Calculations on a 2D sheet of Sc2PTe2 (#166) (2 layers) with HSE06+D3(BJ) (remark: doubtful) yield a work function Φ of 5.76 eV.

Calculations on Fe2TlS2(1 0 0) surface (#139) (3.6 Å film) with HSE06 yield a work function Φ of 4.71 eV.

With r2SCAN, we obtain for Cu2NiAsS4(1 0 0) surface (#121) (13.0 Å film) a work function Φ of 5.24 eV.

With HSE06, we obtain for Au2Al(1 1 0) surface (#225) (12.7 Å film) a work function Φ of 4.66 eV.

With HSE06, we obtain for Sc3NiZn2(0 1 0) surface (#65) (20.6 Å film) a work function Φ of 3.90 eV.

Calculations on the (100) surface of YIrSi3 (I4mm) (8.3 Å film) with PBEsol yield a work function Φ of 4.31 eV.

Calculations on the (100) surface of Ca2Ir2In (P4/mbm) (6.9 Å film) with r2SCAN yield a work function Φ of 2.93 eV.

Calculations on Mn5Fe2Ni3(1 1 0) surface (#123) (8.0 Å film) with PBEsol (remark: doubtful) yield a work function Φ of 4.74 eV.

With r2SCAN, we obtain for the (100) surface of CuBiO3 (Pnma) (13.2 Å film) a work function Φ of 5.23 eV.

Calculations on rhombohedral V2O3(10-11) surface (6.0 Å film) with PBEsol yield a work function Φ of 3.93 eV. Measurements on V2O3 (R-3c) find a work function of 4.9 eV (average for clean surface).

Calculations on NbMo(3 1 1) surface (#227) (7.7 Å film) with HISS yield a work function Φ of 3.88 eV.

Calculations on RbNbS3(0 1 0) surface (#36) (18.2 Å film) with optB88-vdW (remark: doubtful) yield a work function Φ of 4.43 eV.